Simulation summary

According to rev-vdW-DF2, atomic oxygen adsorbed on the Mo(110) surface at a cyclopentadienyl precoverage of 2.3 nm⁻² (1.75 nm² cell) has a total net Bader charge summed over the adsorbate atoms of -1.09 e, a Δφ on adsorption of 0.11 eV and a harmonic ν_max of the adsorbate of 486 cm⁻¹. At the ωB97M-V/SMD//B3LYP-D4 level, the splitting of the silicon model compound Si(OH)2F-SiH3 at the Si-Si bond by the OH⁻ anion in water (3 further explicit waters, etchant at 1 mol/L, associative path) (remark: this method missed its lab check; the change with temperature is unreliable) shows a maximum Gibbs energy rise from the reactants or any minimum to a later transition state at 80 °C of 47.7 kJ/mol and a decadic logarithm of the Eyring–Polanyi rate per bond in s⁻¹ at 80 °C with etchant at 1 mol dm⁻³ of 5.8.